Calculated properties

I adatom on Ir(111) precovered with 11.6 F atoms per nm², 1.03 nm² cell by rev-vdW-DF2 -> net Bader charge on the adsorbate 0.40 e, work function change on adsorption -0.72 eV, highest harmonic wavenumber of the adsorbate 151 cm-1
CN on Al/Ru-terminated RuAl(110) by rev-vdW-DF2 -> net Bader charge on the adsorbate -1.24 e, work function change on adsorption (one adsorbate per 1.01 nm²) 0.16 eV, highest harmonic wavenumber of the adsorbate 1560 cm-1
OH adsorbed on Rh(111) precovered with 1.9 (Cp) per nm², 1.57 nm² cell by rev-vdW-DF2 -> net Bader charge on the adsorbate -0.48 e, work function change on adsorption 0.00 eV, highest harmonic wavenumber of the adsorbate 3529 cm-1
CH3NC(CH2)N adsorbed on Al/Cu-terminated η2-CuAl(001) (axes b < c < a) by rev-vdW-DF2 -> net Bader charge on the adsorbate -2.13 e, work function change on adsorption (one adsorbate per 1.23 nm²) -0.03 eV, highest harmonic wavenumber of the adsorbate 3064 cm-1